Calculated properties

With DFT (LDA), we obtain for monoclinic In2Ga2PAs3 (Cc) (ordered P1 structure with 58% unlike-atom pairs) (remark: doubtful: it includes the strain energy of another functional's geometry) a ΔE vs. Cmm2 order of 4.635 meV/atom.

With rMS-RPBEl, we obtain for monoclinic SbSe2 (C2/m) (lattice parameters set to AsSe2 values) (remark: doubtful: the cell's symmetry or starting geometry may have kept it from a lower structure) a theoretical band gap of 0.48 eV.